DFT results

Task: estimate the GGA-PBE result for rhombohedral In2Al3As4Sb in R3m.
Answer: unit cell dimension a 4.254 angstrom, unit-cell parameter c 52.02 angstrom, density 4.474 g/cm3, mean NN distance 2.534 angstrom and minimum atomic pair distance r_min 2.470 angstrom